{"formula": "Ga₂InScN₄", "sg": "P2/m", "case": "+1% [001] uniaxial strain", "xc": "optB88-vdW", "calculated minimum direct band gap [eV]": 0.754}
{"formula": "half-Heusler SnPdHf", "case": "biaxial ε∥ = -1.2%, (111) plane", "xc": "revM11", "calculated minimum direct band gap [eV]": 5.843}
{"formula": "RbNa2SbO4", "sg": "I-42m", "xc": "HSE06", "calculated minimum direct band gap [eV]": 4.498}
{"formula": "SnPb₄Te₅", "sg": "R3̄m", "case": "under biaxial strain of -3% in the (0001) plane, other dimensions fixed", "experiment": "Pb0.8Sn0.2Te (alloy, Fm-3m): band gap = 0.21 eV (300 K, p-type, electrolyte contact, near-surface region, capacitance-voltage extrapolation)", "xc": "r2SCAN+rVV10", "calculated minimum direct band gap [eV]": 0.584}
{"formula": "Mo₃S₄SeTe", "sg": "Cm", "case": "at a pressure of 4 GPa", "xc": "rev-vdW-DF2", "calculated minimum direct band gap [eV]": 1.231}
{"formula": "AlYSc₂N₄", "sg": "P3m1", "case": "lattice parameters set to Sc₂InAlN₄ values", "xc": "rSCAN", "calculated minimum direct band gap [eV]": 3.313}
{"formula": "MgGa2SiN4", "sg": "I-42m", "xc": "LDA", "calculated minimum direct band gap [eV]": 3.194}
{"formula": "Cu₂NaKTe₂", "sg": "P3̄m1", "xc": "HSE06", "calculated minimum direct band gap [eV]": 1.658}
{"formula": "HfSeTe", "sg": "P6₃mc", "xc": "r2SCAN", "remark": "doubtful: the gap is so narrow that the bands may be crossed or inverted", "calculated minimum direct band gap [eV]": 0.952}
{"formula": "Cd₂SnK₂Te₄", "sg": "C2/m", "xc": "EV93", "calculated minimum direct band gap [eV]": 1.370}
{"formula": "Cu4In3GaO8", "sg": "P-3m1", "xc": "HSE06", "calculated minimum direct band gap [eV]": 2.752}
{"formula": "half-Heusler RhScTe", "xc": "r2SCAN", "calculated minimum direct band gap [eV]": 0.795}
{"formula": "SnGe₂S₅Te", "sg": "P1", "case": "lattice parameters set to Hf₂SnS₅Te values", "xc": "optB86b-vdW", "calculated minimum direct band gap [eV]": 0.406}
{"formula": "AuAg₃S₂", "sg": "R3̄m", "xc": "HSE06", "calculated minimum direct band gap [eV]": 2.686}
{"formula": "Ga₂CaB₂O₇", "sg": "R32", "case": "at a pressure of 2 GPa", "xc": "HISS", "calculated minimum direct band gap [eV]": 6.940}
{"formula": "ZnO", "sg": "F4̄3m", "case": "+3% [001] uniaxial strain", "experiment": "unstrained ZnO (zinc blende, F-43m): band gap = 3.27 eV", "xc": "mBJ", "calculated minimum direct band gap [eV]": 2.483}
{"formula": "Pt₂NaTe₃", "sg": "R3̄m", "xc": "r2SCAN0", "calculated minimum direct band gap [eV]": 1.490}
{"formula": "TiBaF₆", "sg": "R3̄m", "case": "+2.4% [112̄0] uniaxial strain", "xc": "HSE06", "calculated minimum direct band gap [eV]": 6.845}
{"formula": "CsBr₂", "sg": "C2/m", "xc": "B1WC", "calculated minimum direct band gap [eV]": 3.115}
{"formula": "Sn3S4Se2", "sg": "C2/m", "case": "-1.5% uniaxial strain along [010]", "xc": "HSE12", "calculated minimum direct band gap [eV]": 2.087}
{"formula": "AgLi₃Br₃I", "sg": "Cm", "xc": "optB88-vdW", "calculated minimum direct band gap [eV]": 3.271}
{"formula": "BaAu2SiTe3Se", "sg": "P1", "case": "-0.8% uniaxial strain along [100]", "xc": "evGW0@r2SCAN", "calculated minimum direct band gap [eV]": 1.619}
{"formula": "Ta₂SrS₅O", "sg": "Cm", "xc": "r2SCAN50", "calculated minimum direct band gap [eV]": 4.490}
{"formula": "Ba4SrTe5", "sg": "R-3m", "case": "+1.2% uniaxial strain along [0001]", "xc": "MS-PBEl", "calculated minimum direct band gap [eV]": 2.459}